First-principles data

With r2SCAN, we obtain for CaLuO(BO3) (Pnma) (calculated at 300 K) a κL along a in a single 100 nm grain of 1.4 W m-1 K-1, a grain-interior phonon thermal conductivity parallel to b at 100 nm grain size of 3.4 W m-1 K-1 and a lattice thermal conductivity along the c axis within a single 100 nm grain of 1.7 W m-1 K-1.

Calculations on Mg2NiTa2O8 (C2/c) (calculated at 300 K) with r2SCAN+U yield a κL along a in a single 100 nm grain of 2.9 W m-1 K-1, a grain-interior phonon thermal conductivity parallel to b at 100 nm grain size of 3.7 W m-1 K-1 and a lattice thermal conductivity along the c axis within a single 100 nm grain of 4.5 W m-1 K-1.

With r2SCAN, we obtain for BaCuTiS3 (Cmcm) (calculated at 300 K) a κL along a in a single 100 nm grain of 3.0 W m-1 K-1, a grain-interior phonon thermal conductivity parallel to b at 100 nm grain size of 1.8 W m-1 K-1 and a lattice thermal conductivity along the c axis within a single 100 nm grain of 2.4 W m-1 K-1.

With r2SCAN+U, we obtain for SrFe2O4 (P21/m) (calculated at 600 K) a κL along a in a single 100 nm grain of 3.5 W m-1 K-1, a grain-interior phonon thermal conductivity parallel to b at 100 nm grain size of 3.2 W m-1 K-1 and a lattice thermal conductivity along the c axis within a single 100 nm grain of 2.0 W m-1 K-1.

Calculations on In4Te3 (Pnnm) (calculated at 300 K) with r2SCAN+rVV10 yield a κL along a in a single 100 nm grain of 0.43 W m-1 K-1, a grain-interior phonon thermal conductivity parallel to b at 100 nm grain size of 0.39 W m-1 K-1 and a lattice thermal conductivity along the c axis within a single 100 nm grain of 0.70 W m-1 K-1.

With r2SCAN, we obtain for KLiSi2O5 (P21) (calculated at 300 K) a κL along a in a single 100 nm grain of 1.2 W m-1 K-1, a grain-interior phonon thermal conductivity parallel to b at 100 nm grain size of 3.1 W m-1 K-1 and a lattice thermal conductivity along the c axis within a single 100 nm grain of 2.5 W m-1 K-1.

With r2SCAN, we obtain for TbCuB5O10 (Ibam) (at 300 K) a κL along a in a single 100 nm grain of 2.1 W m-1 K-1, a grain-interior phonon thermal conductivity parallel to b at 100 nm grain size of 3.8 W m-1 K-1 and a lattice thermal conductivity along the c axis within a single 100 nm grain of 6.5 W m-1 K-1.

Calculations on MgFeRhO4 (P4122) (calculated at 300 K) with r2SCAN+U yield a κL along a in a single 100 nm grain of 9.5 W m-1 K-1, a grain-interior phonon thermal conductivity parallel to b at 100 nm grain size of 9.5 W m-1 K-1 and a lattice thermal conductivity along the c axis within a single 100 nm grain of 10 W m-1 K-1.